First-principles data

HSE06 run on Li2SnF6 [P-31m] finished: calculated minimum direct band gap = 7.737 eV
HSE06 run on PtRhTa [Imm2, no. 44] (remark: doubtful: it relaxed to a cell whose proportions differ from the given one's by over 8%; without LO-TO splitting) finished: highest optical phonon frequency at Γ = 208 1/cm
rVV10 run on As2Hg3I2 [P-1, no. 2], constrained to the Hg3Sb2I2 lattice (remark: doubtful: it relaxed to a cell whose proportions differ from the given one's by over 8%; without LO-TO splitting) finished: highest optical phonon frequency at Γ = 197 1/cm
PET-MAD-S 1.6 (machine-learned potential) run on AgAl3As2Te2 [P-4m2, no. 115] finished: ΔH_f = -0.51 eV/atom
r2SCANh run on CdMgO6Pt2 [R3, no. 146], constrained to the MgZnPt2O6 lattice finished: calculated minimum direct band gap = 2.232 eV
r2SCAN run on Br2Cl4Cs2Hf [C2/m, no. 12], (100) in-plane biaxial strain of +2% (remark: without LO-TO splitting) finished: highest optical phonon frequency at Γ = 304 1/cm
PBEsol run on Ba2Zn [C2/m, no. 12] finished: density of states within about 0.4 eV of the Fermi energy = 0.994 states/eV per atom
rSCAN run on CHfTeZr [P-6m2, no. 187] finished: average volume per atom = 17.8 A^3/atom
HSE06 run on AlGaN5Y3 [R3m, no. 160], constrained to the In3GaAlN5 lattice finished: calculated minimum direct band gap = 3.130 eV
r2SCAN run on C2Ta2TiW [Pm, no. 6] finished: electron-phonon interaction constant lambda = 0.230, mean free path l_e of conduction electrons at 300 K = 8.927 nm
HSE06 run on Cd2HfO4 [C2/m, no. 12], +2.25% biaxial strain parallel to (001), zero out-of-plane strain finished: nearest-neighbor distance averaged over all atoms = 2.107 Å, min. O–1NN distance = 2.065 Å, first-shell O bond distance (max.) = 2.266 Å
PBEsol run on S3Sc2 [C2/m, no. 12], uniaxial ε_[010] = -2.25%, ε_⊥ = 0 finished: lowest zone-center optical phonon frequency (negative if imaginary) = 81.33 1/cm
PET-MAD-S 1.6+D3(BJ) (machine-learned potential) run on BaF8Ra3 [Pm-3m, no. 221] finished: B_0 = 53 GPa
PET-OMAD-S (machine-learned potential) run on AsNb2Sb2Ta [Imm2, no. 44] finished: G_VRH = 67.81 GPa, Hill Young's modulus E_H = 176.1 GPa, Poisson's ratio from the Hill-averaged bulk and shear moduli = 0.298, longitudinal wave speed c_L in a polycrystal = 4.939 km s⁻¹, transverse elastic wave velocity in the polycrystal = 2.648 km s⁻¹, θ_D from the mean sound velocity = 326.5 K
HSE06 run on Al2MnTe4 [I-42m, no. 121], sheared by +3.38% between the [001] and [110] axes finished: calculated band-gap energy = 2.04 eV
r2SCAN+rVV10 run on BrF4I3Sn4 [Cm, no. 8] finished: m_e* = 0.43 m₀
PET-MAD-S 1.6 (machine-learned potential) run on GeMg4Pd2Sn [P-6m2, no. 187] finished: elastic modulus C44 = 31.88 GPa, Poisson's ratio from the Hill-averaged bulk and shear moduli = 0.297, longitudinal wave speed c_L in a polycrystal = 4.673 km s⁻¹, transverse elastic wave velocity in the polycrystal = 2.509 km s⁻¹, θ_D from the mean sound velocity = 312.7 K
r2SCAN run on F6IK [R-3, no. 148] finished: m_e* = 2.60 m₀
BEEF-vdW run on NbS4W [Amm2, no. 38] finished: average volume per atom = 20.3 A^3/atom
r2SCAN run on Ag2AlCl6Na [R3, no. 146] finished: ΔH_f = -1.37 eV/atom
r2SCAN run on Na2ThBr2I4 [C2/m] (remark: doubtful) finished: reciprocal of the direction-averaged inverse hole effective mass = 1.778 m₀
HSE06 run on NaORb [R-3m, no. 166] finished: m_e* = 0.50 m₀
r2SCAN run on O4RhScZn [Imma, no. 74], (100) in-plane biaxial strain of +0.75% finished: lowest zone-center optical phonon frequency (negative if imaginary) = 123.1 1/cm
r2SCAN run on CVZr [I-42d, no. 122] finished: ΔH_f = -0.49 eV/atom